With HSE06 on r2SCAN geometries, we obtain for Ag replacing Ge at the 90° Lomer dislocation in Ge (Fd-3m, #227) (Burgers vector 1/2⟨110⟩, line along ⟨110⟩, glide plane (001), core structure: 5/7 ring, one defect per 16.1 Å of line) (remark: the same calculation in r2SCAN missed its lab check in Si; may be much too strong, as the cell's other dislocations add to the shear; an electronic state is unsure; the crystal between the cell's cores is strongly sheared) a dislocation binding energy for a Fermi level 0.05 eV above the valence band maximum, positive if attractive of 1.02 eV and a dislocation binding energy for a Fermi level 0.14 eV above the valence band maximum, positive if attractive of 1.16 eV.

Calculations on amorphous indium gallium zinc oxide (In:Ga:Zn = 4:2:3 in atomic ratio) with interstitial chlorine with r2SCAN meta-GGA (remark: a learned potential made the glass; not checked against measurements; a lower hop is often missed; one hop doesn't show how mobile it is) yield a site-to-site σ of the lowest single-hop barrier, Cl moving in charge state -1 of 0.33 eV.

Calculations on Sn-alloyed polar Pca2₁ ZrO2 with Sn on 6.25% of cation sites ((111) film at 0% biaxial strain, one quasi-random Zr30Sn2O64 cell, single domain, axis 1 the long one and 3 along the polarization as counted from fluorite) with r2SCAN+rVV10 (remark: not checked against measurements) yield a d33,f (clamped film, out-of-plane) of -2.83 pm/V.

Calculations on the reaction O-SiHCl2* + H2 → O-SiH2Cl* + HCl (co-reactant's ligand exchange; following O-H* + SiHCl3 → O-SiHCl2* + HCl; the grafted Si is bonded to one O of the surface) on α-cristobalite SiO2(101) with 4.9 single silanols per nm² (1.63 nm² cell) with r2SCAN+rVV10 yield a saddle-point distance R(H···Cl) of the bond formed in the reaction of 1.90 angstrom, a saddle-point distance R(Si···H) of the bond formed in the reaction of 1.77 angstrom, a H-H distance at the transition state (a bond that the reaction breaks) of 0.84 Å, a TS bond length of the scissile Si-Cl bond of 2.64 angstrom and a lower bound on the imaginary frequency of the transition state of 410 1/cm.

Calculations on a magnesium substitutional complexed with a germanium substitutional in diamond (C) (in its lowest form at each charge) with HSE06 hybrid DFT yield an ε(0/-1) − E_VBM at ΔV/V = -1.5% (hydrostatic) of 4.650 eV, an ε(0/-1) − E_VBM at ΔV/V = +1.5% (hydrostatic) of 4.499 eV, a (0/-1) transition level above the valence band maximum under -2% biaxial (001) in-plane strain, for the lowest-energy orientation of 4.442 eV, a (0/-1) transition level above the valence band maximum under +2% biaxial (001) in-plane strain, for the lowest-energy orientation of 4.056 eV, a CTL (0/-1) from the valence band edge at -1% strain, [110] uniaxial loading, most favourable orientation of 4.575 eV and a CTL (0/-1) from the valence band edge at +1% strain, [110] uniaxial loading, most favourable orientation of 4.553 eV.

Calculations on an O vacancy with added H near the interface of amorphous SiO2 on β-Ga2O3(-201) (1.0 Å into the β-Ga2O3 from interface 1) with TASK (remark: one site in one model; the passivant doesn't stay bonded at the defect; its depth differs with its charge; the same calculation in HSE06 missed its lab check) yield a thermodynamic transition level ε(+1/-1) relative to the β-Ga2O3 VBM of 3.94 eV.

Calculations on a titanium dopant on a hafnium site complexed with a strontium dopant on a hafnium site in HfO2 (Pca21, #29) (in its lowest form at each charge) with HSE06 hybrid DFT (remark: not checked against measurements) yield a change in defect formation energy at -1.5% volumetric strain under hydrostatic deformation, charge state -2, Fermi level at the VBM of 233 meV, a change in defect formation energy at +1.5% volumetric strain under hydrostatic deformation, charge state -2, Fermi level at the VBM of -242 meV, a change in defect formation energy at -2% biaxial strain in the (001) plane for charge state -2, with the Fermi level at the VBM of 287 meV, a change in defect formation energy at +2% biaxial strain in the (001) plane for charge state -2, with the Fermi level at the VBM of -447 meV, a ΔEf (q = -2, EF = E_VBM) at -1% strain under uniaxial stress along [100] of 32 meV and a ΔEf (q = -2, EF = E_VBM) at +1% strain under uniaxial stress along [100] of -47 meV.

With r2SCAN meta-GGA, we obtain for an O atom (bonded to 1 Ga and 3 Zn; 3.14 Å from the defect) at an O vacancy holding two H (charge 0; as two H on metals; the missing O was bonded to 4 Zn; nearest metals Zn at 1.8 Å, Zn at 2.1 Å, Zn at 2.4 Å, Zn at 2.8 Å and Ga at 3.4 Å) in amorphous In-Ga-Zn oxide (In:Ga:Zn = 1:3:6) (remark: such values missed their lab check; a learned potential made the glass) a ¹⁷O C_Q of -0.98 MHz and an electric-field-gradient (EFG) asymmetry η of 0.74.

With DD-PBE0 on HSE06 geometries, we obtain for a zirconium dopant on a gallium site complexed with a zinc dopant on a gallium site in monoclinic Ga2O3 (charge +1, spin 1/2, on the Ga site with 4 O at a mean 1.84 Å and the Ga site with 6 O at a mean 2.00 Å, about C1 symmetry, nucleus: Ga with 4 O at 1.83 to 1.87 Å, 3.19 Å from the atom with the most spin) a CQ(⁶⁹Ga) of 19.4 MHz and a Voronoi spin population of the atom of -0.003 electrons.

Calculations on the first transition state in the aqueous oxidation of the Si-H bond of Si(OH)3-H by peracetic acid with HF (3 further explicit waters, etchant at 1 mol/L, its parts already together, multistep oxidation; at this point: Si-O forms and 2 H transfers) with B3LYP-D4/C-PCM yield a Si(central)–H(leaving) bond length of 1.470 angstrom, a magnitude of the unstable-mode frequency of 247 1/cm, a Si-O distance (forming bond) of 2.172 angstrom and an entering group–reaction centre–leaving group angle of 81 deg.

With rev-vdW-DF2, we obtain for the reaction SiCl3* → SiCl2* + Cl* on Ru/Si-terminated CsCl-type RuSi(110) precovered with 14.4 Si per nm² (0.97 nm² cell) (remark: this method missed its lab check on clean surfaces' barriers; the clean surface's value is doubtful) a TS energy shift, covered minus clean surface, gas-referenced of 0.56 eV.

Calculations on the P-4m2 phase of InAlP2 in which cadmium substitutes for 12.5% of the aluminum atoms (1.4×10²¹ dopants per cm³) (ordered alloy, periodic array of neutral dopants, at the undoped r2SCAN lattice, no spin-orbit coupling) with r2SCAN meta-GGA (remark: the same calculation in HSE06 missed its lab check; the band is ill-defined at some k-points; the mass is rough, as the band is strongly mixed) yield a m*_opt (holes) of 0.674 m₀ and a Drude plasma frequency of 1.67 eV.

Calculations on Li on Al's site next to Ti on Al's site in wurtzite AlN (P63mc) (charge +1, spin 1, about C1 symmetry, nucleus: Ti with 4 N at 1.84 to 1.94 Å, part of the defect, 5.0 Å from the atom with the most spin) with HSE06 hybrid DFT (remark: the ground state is unsure) yield a Voronoi spin population of the atom of 0.001 electrons and a d-projected spin magnetization within the atom's PAW sphere of 0.001 electrons.

With HSE06 hybrid DFT, we obtain for a lithium dopant on a gallium site complexed with a boron dopant on a gallium site in wurtzite GaN (charge -1, spin 1/2, about C1 symmetry, nucleus: Li with 3 N at 1.95 to 1.96 Å, part of the defect, 2.56 Å from the atom with the most spin) a ⁷Li A-tensor eigenvalue with the smallest absolute value of 0.09 MHz, an A(⁷Li) principal value (middle in magnitude) of -6.36 MHz and a largest-magnitude principal component of the ⁷Li HFC tensor of -6.46 MHz.

With r2SCAN+rVV10, we obtain for one Ne atom in Ta2O5 in the amorphous state (at one cell's bottleneck, in a ring of 5 Ta and 5 O atoms, centred 1.72 Å from the nearest atom of the undisturbed glass, closest contact Ne to O 2.23 Å, at the transition state) (remark: a learned potential made the glass; the top is approximate, as no saddle converged) a highest harmonic frequency from the guest-only partial Hessian of 380 1/cm and a 2nd highest harmonic frequency of the guest (host atoms fixed) of 230 1/cm.

With r2SCAN+rVV10, we obtain for single Hf atom on free-standing ML 1T-HfS2 with a top-bottom S vacancy pair at the shortest possible separation (at the transition state for passing through) a perpendicular distance from the mid-plane of the sheet of 1.20 angstrom, a Bader charge of Hf of 1.33 e, a r_min(Hf–S) of 2.40 angstrom, a d(Hf-Hf)_min of 2.99 angstrom and a structural deformation energy of the sheet of 3.14 eV.

Calculations on the reaction Si-O + H2S → Si-SH + H-O of one molecule with one Si-O bond in fluorosilicate glass (SiOF) with 7 atomic percent fluorine (model composition Si36F8O68) (at one 1.62 Å bond picked for a low transition state, with the attacked Si bonded to 1 F and 3 O, and the leaving O to 2 Si at an angle of 122° to the bond) with transition-state theory on r2SCAN+rVV10 (remark: not checked against measurements; the glass is a bond-switching model; no tunnelling or back reaction) yield a common logarithm of the preexponential factor A in s⁻¹ (T = 25 °C, zero-point contribution included) of 13.2, a log10(k/s⁻¹) at 400 °C, with the molecule already next to the bond of 2.1, a log10 of the reaction rate per bond in s⁻¹ at 400 °C, in equilibrium with the gas at 1 bar of -5.1, a common logarithm of the preexponential factor A in s⁻¹ (T = 400 °C, zero-point contribution included) of 12.4, a log10(k/s⁻¹) at 900 °C, with the molecule already next to the bond of 6.3 and a log10 of the reaction rate per bond in s⁻¹ at 900 °C, in equilibrium with the gas at 1 bar of -0.6.

With r2SCAN ΔSCF, we obtain for an O atom (neighbours Ga at 1.84 Å (which has 4 O), Zn at 1.94 Å (3 O), In at 2.19 Å (5 O), In at 2.50 Å (5 O); H at 2.25 Å; 2.25 Å from the defect) at an O vacancy holding one H (charge -1; as H on metal; the missing O was bonded to 2 In and 1 Zn; nearest metals In at 1.8 Å, In at 1.9 Å, Zn at 2.2 Å, Ga at 3.3 Å and Zn at 3.5 Å) in InGaZnO4 (amorphous, quench rate = 3 K/ps) (remark: not checked against measurements; a learned potential made the glass; it may ionize in a larger cell; metals trap two of the electrons, and in HSE06 such forms are almost never as stable as charge +1; without the cell's charged background, about 0.2 eV higher per unit of positive charge) an O 1s chemical shift in binding energy, referenced to the average of all O sites in the defect-free film of -0.24 eV.

With r2SCAN ΔSCF on r2SCAN+rVV10 geometries, we obtain for a surface O atom (bonded to 3 La, and to Si of the adsorbate; 0.5 Å above the adsorbate-free surface's top heavy atom) beside reacted SiH2I2 (split into H2ISi (on La and O) and I (on La)) on clean hexagonal La2O3(0001) (coverage 0.83 per nm²) (remark: its lab check passed, but had no case like this; the substrate's O line converged slowly; other products may be lower; a little less sure, as it converged slowly) an O 1s core-level shift with respect to the substrate line of 2.46 eV and a final-state relaxation term in BE(O 1s) − BE(substrate O 1s) of 0.83 eV.

Calculations on F out-diffusion at the Mo(111) surface (1.9 F atoms/nm², from its most stable site up to 2.15 Å deep to that on the surface) with r2SCAN+rVV10 on rescaled rev-vdW-DF2 geometries (remark: not checked against measurements) yield an overall energy barrier without zero-point correction of 0.94 eV.

With G0W0@ωB97X-D3(BJ)//ωB97X-D3(BJ), we obtain for gaseous Hf(OMe)4(NHMe2) (name: (dimethylamine)tetramethoxohafnium) (remark: not checked against measurements) an IE of occupied level 19, numbered from the top with degenerate levels merged of 28.9 eV and an IE of occupied level 20, numbered from the top with degenerate levels merged of 29.4 eV.

Calculations on a surface Ni atom (bonded to 5 Si, and to C and Ni of the adsorbate; 0.3 Å above the adsorbate-free surface's top heavy atom) beside intact adsorbed Ni(CO)4 on bare NiSi(010), in the setting Pnma, whose b is the shortest axis (coverage 0.89 per nm²) with PBEsol ΔSCF on r2SCAN+rVV10 geometries (remark: its lab check passed, but had no case like this; the thin slab distorts; the surface is metastable, as it has a lower form; partly dissociated, with a bond stretched by over 18%; its calibration, in a metal, may not carry over; at best metastable, as a reacted form is lower) yield a Ni 2p3/2 core-level binding energy relative to EF (calibrated against one experimental peak) of 853.37 eV.

Calculations on one impact of a neutral 25 eV Ar atom on bare Cu(100) (incident along the normal, aimed at a point 0.1 Å from the highest Cu atom, on a line that passes 0.10 Å from Cu at the top and 1.69 Å from Cu 1.8 Å below the top, slab at 0 K, at the moment of the greatest force on the projectile) with PBEsol on r2SCAN geometries (remark: not checked against measurements; one trajectory, not a mean) yield a potential energy U, with U = 0 for the slab at rest and the projectile infinitely far away of 15.43 eV.

With LAK on r2SCAN geometries, we obtain for an O atom (neighbours In at 2.14 Å (which has 5 O), In at 2.17 Å (6 O), In at 2.19 Å (5 O), In at 2.25 Å (5 O); 2.91 Å from the defect) at an O vacancy (charge +2; the missing O was bonded to 2 In and 2 Zn; nearest metals Zn at 2.0 Å, In at 2.2 Å, Zn at 2.3 Å, In at 2.4 Å and In at 3.6 Å) in amorphous In-Zn oxide (In:Zn = 2:1) (remark: such values missed their lab check; a learned potential made the glass; includes a lasting rearrangement of the glass; the sign means little, as η is near 1) a ¹⁷O C_Q of 2.59 MHz and an electric-field-gradient (EFG) asymmetry η of 0.92.